First-principles data

| compound | space group | functional | formation enthalpy [eV per atom] |
|---|---|---|---|
| CaInLiS3 | #12 | PET-MAD-S 1.6 (machine-learned potential) | -1.52 |